{"compound": "Dy2(SO3)2(SO4)·2H2O", "space_group": "#15", "method": "DFT (r2SCAN)", "electron mass parallel to the c-axis [m0]": 1.5, "electron mass parallel to the b-axis [m0]": 2.7, "conduction-band effective mass along the bc-plane normal [m0]": 16}
{"compound": "SrSc2Pt3 intermetallic", "space_group": "#123", "method": "DFT (r2SCAN)", "shear elastic modulus [GPa]": 37.1, "Young's modulus [GPa]": 99.4, "Poisson coefficient": 0.34, "ρ_calc [g/cm³]": 10.6, "B [GPa]": 104, "universal anisotropy index (5G_V/GR + KV/KR − 6)": 0.30}
{"compound": "CsCl-type CoZr", "method": "DFT (r2SCAN)", "elastic tensor component C11 [GPa]": 228, "elastic tensor component C12 [GPa]": 85.4, "elastic tensor component C44 [GPa]": 65.1}
{"compound": "indium aluminum antimonide InAl2Sb3", "space_group": "#9", "method": "hybrid DFT (HSE06)", "computed Eg^dir [eV]": 1.62, "computed band gap with SOC [eV]": 1.39, "computed Eg^dir (with SOC) [eV]": 1.39}